PBE run on Re3CuZn4 [Im-3m], lattice fixed to that of Mn3CuZn4 finished: mean distance to the closest neighbouring atom = 2.607 Å, mean distance between the rhenium site and the 8 closest atoms = 2.607 Å
rev-vdW-DF2 run on ScBN2 [C2/m], lattice fixed to that of AlBN2 finished: mean distance to the closest neighbouring atom = 1.614 Å, mean distance between the scandium site and the 3 closest atoms = 2.155 Å
PBE run on wurtzite GaN [P63mc], +3% biaxial strain in the (11-20) plane, other dimensions held finished: mean distance to the closest neighbouring atom = 1.997 Å, shortest Ga–neighbor distance in the first coordination shell = 1.997 Å, longest Ga bond length in the first coordination shell = 2.026 Å
PBEsol run on Li2CoCl4 [Cmmm], +1.5% axial strain along [010] at fixed cross-section finished: mean distance to the closest neighbouring atom = 2.444 Å, shortest Co–neighbor distance in the first coordination shell = 2.409 Å, longest Co bond length in the first coordination shell = 2.412 Å
PBE run on Cu2H [C2/m], on the lattice of V2H finished: mean distance to the closest neighbouring atom = 1.827 Å, average distance from the Cu site to its first coordination shell = 1.827 Å
PBEsol run on Ga2Te2Se, two-dimensional structure finished: mean distance to the closest neighbouring atom = 2.534 Å, thickness between the outermost atoms = 4.914 Å, length of lattice vector a = 3.899 Å, b-axis lattice constant = 10.22 Å, average distance from the Ga site to its first coordination shell = 2.778 Å
PBEsol run on HfRuB [P-62m], lattice fixed to that of HfFeB finished: mean distance to the closest neighbouring atom = 2.311 Å, mean distance between the ruthenium site and the 12 closest atoms = 2.540 Å
PBE+D3(BJ) run on VPBr [P-6m2], lattice fixed to that of TaPBr finished: mean distance to the closest neighbouring atom = 2.466 Å, mean distance between the vanadium site and the 6 closest atoms = 2.466 Å
LDA run on barium copper sulfur fluoride [P4/nmm], lattice fixed to that of BaCuSeF finished: mean distance to the closest neighbouring atom = 2.506 Å, mean distance between the sulfur site and the 4 closest atoms = 2.410 Å
PBE run on B27 titanium monosilicide, shear strain of +1.2% between the [010] and [100] directions finished: mean distance to the closest neighbouring atom = 2.485 Å, shortest Ti–neighbor distance in the first coordination shell = 2.567 Å, longest Ti bond length in the first coordination shell = 2.769 Å
PBEsol run on Co2AgCu [R3m], +2% equibiaxial strain in (0001), other strain components zero finished: mean distance to the closest neighbouring atom = 2.490 Å, shortest Cu–neighbor distance in the first coordination shell = 2.539 Å, longest Cu bond length in the first coordination shell = 2.747 Å
PBE+D3(BJ) run on Ga2S2Se [P-3m1] (remark: doubtful) finished: mean distance to the closest neighbouring atom = 2.334 Å, unit cell dimension c = 9.618 Å, mean distance between the gallium site and the 4 closest atoms = 2.352 Å
PBE run on MgCdTe2 [Pmn21], on the lattice of MgZnTe2 finished: mean distance to the closest neighbouring atom = 2.732 Å, mean distance between the cadmium site and the 4 closest atoms = 2.777 Å
PBEsol run on VCoSi [F-43m], -3% equibiaxial strain in (001), other strain components zero finished: mean distance to the closest neighbouring atom = 2.275 Å, shortest Si–neighbor distance in the first coordination shell = 2.275 Å, longest Si bond length in the first coordination shell = 2.275 Å
PBEsol run on copper antimony disulfide [Pnma], shear strain of +5.4% between the [100] and [001] directions finished: mean distance to the closest neighbouring atom = 2.322 Å, shortest S–neighbor distance in the first coordination shell = 2.256 Å, longest S bond length in the first coordination shell = 2.490 Å
PBE run on RhSi [P21/c], -1.5% biaxial strain in the (100) plane, other dimensions held finished: mean distance to the closest neighbouring atom = 2.399 Å, shortest Si–neighbor distance in the first coordination shell = 2.399 Å, longest Si bond length in the first coordination shell = 2.809 Å